First-principles data

We ran HSE06 on hydrogen interstitial defect in a-Sn-Zn-O, Sn/Zn = 1/1 (N = 155 atoms, sample 1, E$_F$ − E$_{CBM}$ = 0, with respect to ½H$_2$) (remark: a learned potential made the glass; the activation energy is too high, to judge by measurements on In-Ga-Zn oxides) and found that its formation energy of the most stable site plus percolation barrier for migration, charge +1 is 0.12 eV. When a Fe dopant on a Ga site complexed with a Ge dopant on a Ga site in β-gallium(III) oxide (C2/m, #12) (charge 0, spin 2, on the Ga site with 4 O at a mean 1.84 Å and the Ga site with 6 O at a mean 2.00 Å, about C1 symmetry, nucleus: O with 3 Ga at 1.85 to 2.06 Å and 1 Fe at 2.09 Å, 2.09 Å from the atom with the most spin, mean of 2 alike) is calculated with HSE06, the isotropic ¹⁷O hyperfine constant A$_{iso}$ is -9.41 MHz, the A$_{dip}$(¹⁷O) (A∥ = A$_{iso}$ + 2A_dip) is -1.78 MHz, the atomic spin population (Voronoi partitioning) is 0.041 electrons, the s-orbital spin population in the atom's PAW sphere is 0.004 electrons and the p-projected spin magnetization within the atom's PAW sphere is 0.025 electrons.